Calculated properties

Crystal, Space group, System, Method, Enthalpy of formation [eV/atom], experimental value
Y2WO6, Cm, -, r²SCAN, -3.1, Y2WO6 (P2/c): formation enthalpy -2929 kJ/mol
Li₂SrTiO₄, "P3₁21, trigonal", -, HSE, -2.8, -
Rb₂LiCoF₆, "Fm-3m, cubic", -, r²SCAN, -2.8, -
VO₂, "Pbcn, orthorhombic", -, GGA-PBEsol, -2.4, "V2O4 (α, P21/c): formation enthalpy -341.1 kcal/mol (298 K)"
LiSr₂AlO₄, "I-4, tetragonal", -, HSE, -2.7, -
RbBiF₆, "R-3, rhombohedral", -, HSE, -2.3, -
MoOs₂B, "P-6m2, hexagonal", -, r²SCAN, -0.1, -
TaMoNi₆, "Pmm2, orthorhombic", -, r²SCAN, -0.2, -
BiAuBr₆, "P-1, triclinic", -, r2SCAN+rVV10, -0.5, -
Ce2NiN2, I4/mmm, -, r²SCAN, -1.4, -
CsNi₂Se₂, "I4/mmm, tetragonal", -, r2SCAN+rVV10, -0.6, -
Rb₃Mn₂F₉, "R-3m, rhombohedral", -, r2SCAN+U+rVV10, -2.9, -
Cs2In3Br9, R3m, -, r2SCAN+rVV10, -1.3, -
Cs₂PtBr₆, "Fm-3m, cubic", -, GGA-PBE, -1.1, -
Na2CdF4, P21/c, -, r²SCAN, -2.7, -
KVBr3, P63/mmc, -, r²SCAN, -1.6, -
AgCoF₃, "R-3c, rhombohedral", -, r2SCAN+U, -1.9, -
GdWP, "P-62m, hexagonal", -, r²SCAN, -0.5, -
RbCoO₂, "C2/c, monoclinic", -, r2SCAN+U, -1.4, -
MgV₃O₆, "P1, triclinic", -, r2SCAN+U, -2.6, -
Fr₂HfCl₆, "Fm-3m, cubic", -, HSEsol, -2.2, -
BaPtH₆, "R-3m, rhombohedral", -, r²SCAN, -0.6, -
LiFeCl₃, "P6₃/mmc, hexagonal", -, GGA-PBE, -1.1, -
U₃ZrN₄Te₂, "P4/mmm, tetragonal", -, r²SCAN, -1.6, -
CeB₂C₂, "P4/mbm, tetragonal", -, GGA-PBE, -0.4, -
NbOs₂Ir, "Cmcm, orthorhombic", no spin, r²SCAN, -0.3, -
post-perovskite CaIrO₃, -, -, r2SCAN+rVV10, -2.0, -
NaMn₄O₈, "C2/m, monoclinic", -, r2SCAN+U, -1.9, -
Ti₃O, "P-31m, trigonal", -, r²SCAN, -1.5, -
K₂MnBi₂, "Ibam, orthorhombic", -, r²SCAN, -0.3, -
FeNi₃N, "Pm-3m, cubic", -, GGA-PBE, 0.1, -
Li2MgO2, Fdd2, -, r2SCANh, -2.3, -